Computed values

CaCu3Ga2Ru2O12 (Pn-3) / r²SCAN+U / magnetisation 0.17 T
CuMnTe3 (P-1) / r²SCAN+rVV10 / magnetisation 0.31 T / spin polarisation at Fermi level 89 %
AcGaNpO6 (P312) / r²SCAN / magnetisation 0.087 T
V8Mn (I4/mmm) / r²SCAN / magnetisation 0.11 T / spin polarisation at Fermi level -3 %